First-principles data

formula, case, method, remark, "transition-state destabilization relative to the clean surface, both energies referenced to the gas (positive = less stable) [eV]"
breakdown of Mo(CH₂CHCHCH₂)(CH₂CHCCH₂)* into Mo(CH₂CHCHCH₂)* and CH₂CHCCH₂* on an Mo(110) surface carrying a preadsorbed O layer of 8.0 atoms per nm², supercell area of 1.12 nm², RPBE//rev-vdW-DF2, "the layer rearranges into a higher form than its reference, and a lower one may exist; the clean surface was searched harder than the layer; DFT didn't follow the whole path; it binds differently on the clean surface", 2.53
reaction Ir(C2H4)2(acac)* → Ir(CH3C(O)CC(CH3)O)(C2H4)2* + H* on Ir(111) precovered with 2.5 acac per nm², "1.61 nm² cell, acac: acetylacetonate", optB88-vdW//rev-vdW-DF2, "the same calculation in rev-vdW-DF2 missed its lab check on clean surfaces' barriers; the barrier may be far too high, as the path may not begin at the reactant's lowest pose; it binds differently on the clean surface", 1.98
reaction H2O2* → 2 OH* on Rh(111) precovered with 2.5 Me-amd per nm², "1.57 nm² cell, Me-amd: N,N'-dimethylacetamidinate", optB88-vdW//rev-vdW-DF2, the same calculation in rev-vdW-DF2 missed its lab check on clean surfaces' barriers; the clean surface's value is doubtful; the clean surface's cell may differ in width, -0.26
reaction Ru(acac)2(CO)2* → Ru(acac)2(CO)* + CO* on Ru(0001) precovered with 5.7 CO per nm², "1.59 nm² cell, acac: acetylacetonate", optB88-vdW//rev-vdW-DF2, the same calculation in rev-vdW-DF2 missed its lab check on clean surfaces' barriers; it binds differently on the clean surface, 0.37
the reaction Cu(hfac)2* → Cu(CF3C(O)CC(CF3)O)(hfac)* + H* on Al-terminated θ-CuAl2(001) precovered with 2.7 C2H5 per nm², "1.83 nm² cell, hfac: hexafluoroacetylacetonate", rev-vdW-DF2, "this method missed its lab check on clean surfaces' barriers; the surface itself rearranges; a lower path, on which other bonds change too, may exist; it binds differently on the clean surface; further bonds break past the saddle", 0.99
reaction Si2H6* → 2 SiH3* on Ni/Si-terminated NiSi(111) precovered with 6.9 Cl per nm², supercell area of 1.16 nm², r²SCAN+rVV10//rev-vdW-DF2, "the same calculation in rev-vdW-DF2 missed its lab check on clean surfaces' barriers; the surface itself rearranges; the layer rearranges into a higher form than its reference, and a lower one may exist; only an estimate, as no saddle converged; it binds differently on the clean surface", 0.57
MoF₅* → MoF₄* + F* on Si-terminated Mo₃Si(110) with 14.8 F nm⁻² preadsorbed, supercell area of 1.35 nm², r²SCAN+rVV10//rev-vdW-DF2, "the same calculation in rev-vdW-DF2 missed its lab check on clean surfaces' barriers; the layer has a lower arrangement that the search missed; the surface itself rearranges; the layer rearranges into a higher form than its reference, and a lower one may exist; may include a further rebuilding of the surface; only an estimate, as no saddle converged; it binds differently on the clean surface", 3.18
reaction Si2Cl6* → 2 SiCl3* on Si-terminated tetragonal MoSi2(112) precovered with 2.4 (CH3)3CN per nm², supercell area of 1.65 nm², RPBE//rev-vdW-DF2, "the clean surface's value is doubtful; only an estimate, as no saddle converged; the clean surface's cell may differ in width; it binds differently on the clean surface", 1.34